Computed values

| compound | symmetry | system | method | remark | result |
|---|---|---|---|---|---|
| lanthanum at the Σ9 (221)[1-10] symmetric tilt grain boundary in bcc molybdenum | - | replacing Mo at the most compressed boundary site, coverage of one solute atom per 0.89 nm² | r2SCAN meta-GGA | this method missed its lab check | segregation energy from substitutional solution in bulk molybdenum (negative when the solute is bound) -0.38 eV |
| Ag on W's site in amorphous Ni55W45 | - | mean over sites | r2SCAN meta-GGA | a learned potential made the glass | Ag Bader charge -0.34 e; volume of the Bader basin of Ag 16.0 Å³; μ(Ag) 0 μB; nearest-neighbour distance from Ag 2.57 angstrom |
| magnesium monoxide | Fm-3m, no. 225 | complex of a nitrogen-for-oxygen substitution and a vacancy on the magnesium sublattice, charge 0, spin 1/2, about Cs symmetry, nucleus: O with 5 Mg at 1.99 to 2.06 Å, 2.99 Å from the atom with the most spin | DD-PBE0 on HSE06 geometries | this charge is never the stable one | Fermi contact hyperfine coupling a_iso of ¹⁷O -8.52 MHz; ¹⁷O dipolar hyperfine coupling T (A∥ = a_iso + 2T) -3.58 MHz; e²qQ/h for ¹⁷O 1.24 MHz; ∫(ρ↑ − ρ↓) dV over the atom's Voronoi cell 0.020 electrons |
| surface reaction CCHCHCCHC* → CHCHCCHC* + C* on tetragonal MoSi2(110) with a mixed molybdenum/silicon termination | - | - | harmonic transition-state theory on RPBE//rev-vdW-DF2 | the barrier may be too low, as DFT didn't follow the whole path | lg(k_fwd/s⁻¹) at 200 °C -3.4; lg(k_fwd/s⁻¹) at 300 °C -0.5; lg(k_fwd/s⁻¹) at 400 °C 1.5; log10 of the reverse rate constant in s⁻¹ at 300 °C, per site at unit coverages 4.2 |
| Ir(C2H4)2(acac)/O3 thermal ALD process for Ir on Ir(211) | - | doses: 10 Pa for 2 s then 100 Pa for 10 s, with 5 s purges, acac: acetylacetonate | a mean-field microkinetic model on optB88-vdW//rev-vdW-DF2 (worse than guessing on published processes) | this model missed its lab check; every site acts as a step edge in the model; the model has no sink for the precursor's carbon, so any that stays limits growth; no sign that the precursor is stable; crowding rests on a rough rule; near this end, the outcome rests on a by-product's vapour pressure, which is very unsure | upper edge of the ALD window within the scanned range of 50 to 400 °C 400 °C |
| RhAl | Pm-3m | randomly placed W atoms on Rh sites, 11.8 per 100 lattice sites, or 24% of the Rh sites | DFT (PBEsol) | - | minimum interatomic distance r_min for W-W pairs 2.44 angstrom; minimum W–Rh nearest-neighbor distance 2.91 angstrom; minimum W–Al nearest-neighbor distance 2.50 angstrom; minimum interatomic distance r_min for Rh-Rh pairs 2.89 angstrom; minimum Rh–Al nearest-neighbor distance 2.43 angstrom; minimum interatomic distance r_min for Al-Al pairs 2.70 angstrom |
| amorphous indium zinc oxide with an atomic In:Zn ratio of 2:1 | - | O atom (neighbours Zn at 2.06 Å (which has 4 O), In at 2.14 Å (3 O), In at 2.18 Å (6 O), In at 2.22 Å (6 O); 2.82 Å from the defect) at an O vacancy holding one H (charge -1; as H on metal; the missing O was bonded to 3 In; nearest metals In at 1.8 Å, In at 2.1 Å, In at 2.7 Å, In at 3.5 Å and In at 3.6 Å) | LAK ΔSCF on r2SCAN geometries | not checked against measurements; a learned potential made the glass; it may ionize in a larger cell; metals trap two of the electrons, and in HSE06 such forms are almost never as stable as charge +1; without the cell's charged background, about 0.2 eV higher per unit of positive charge | O 1s core-level binding energy shift relative to the O average in the defect-free film -0.01 eV |
| added Ga atom in a-Ru37Ta37N26 | - | starting positions at the largest voids, after relaxation, mean over sites | PBEsol on r2SCAN geometries | the same calculation in r2SCAN missed its lab check; a learned potential made the glass; other atoms move most in some hops; single hops understate the barrier to diffusion | migration barrier of the lowest-energy single hop, relative to its starting site 1.32 eV; E_sol at the saddle point of the easiest hop, referenced to bulk Ga 1.84 eV |
| amorphous In-Ga-Zn oxide (In:Ga:Zn = 2:1:2) | - | H atom (of a hydroxyl; nearest O at 1.011 and 1.61 Å; its O has Zn at 2.03 Å (which has 4 O), In at 2.15 Å (6 O), In at 2.29 Å (6 O)) at interstitial H (charge +1; as a hydroxyl; nearest metals In at 2.6 Å, Zn at 2.7 Å, In at 2.7 Å, Ga at 2.7 Å and In at 3.0 Å) | r2SCAN meta-GGA | such values missed their lab check, which had only other elements; a learned potential made the glass | nuclear quadrupole coupling constant C_Q of ²H 0.172 MHz; EFG asymmetry parameter η 0.04 |
| HfZrO4 | Pc | Ta on Hf's site next to Y on Hf's site, polar orthorhombic phase, Hf and Zr in alternate (001) planes, charge +1, spin 1/2, about C1 symmetry, nucleus: O with 2 Hf at 2.12 to 2.21 Å, 1 Zr at 2.28 Å and 1 O at 2.33 Å, with the most spin | r2SCAN on HSE06 geometries | a lower, rearranged state exists; in a test radical the isotropic part was over 25% off the all-electron value | Fermi contact hyperfine coupling a_iso of ¹⁷O -76.8 MHz; ¹⁷O dipolar hyperfine coupling T (A∥ = a_iso + 2T) -80.2 MHz |
| 3C-SiC | F-43m | P on Si's site next to interstitial H, 3C polytype, charge +1, spin 1/2, about C3v symmetry, nucleus: P with 1 H at 1.72 Å and 3 C at 1.77 Å, part of the defect and with the most spin | DD-PBE0 on HSE06 geometries | this charge is never the stable one; the isotropic part lacks core polarization | isotropic ³¹P hyperfine coupling constant 318 MHz; ³¹P anisotropic hyperfine coupling constant b (A∥ = a + 2b) 173 MHz |
| H interstitial near the Al2O3/4H-SiC(0001) interface | - | 0.4 Å deep in amorphous Al2O3, counted from interface 2 (C face (000-1) of 4H-SiC), coordinated by 1 C at charge +1, by 1 C at charge -1 | HSE06 hybrid DFT | one site in one model; one charge is only metastable; includes a wider rearrangement of the stack; the H stays a proton, with its electrons on the stack's own atoms; this method missed its lab check; includes rebonding | optical charge-transition level from charge 0 to -1, relative to the 4H-SiC VBM 2.11 eV; lattice relaxation energy following the vertical 0 → -1 transition 3.54 eV; mass-weighted atomic displacement on charge capture or emission, ΔQ (0/-1) 12.9 amu^½ Å |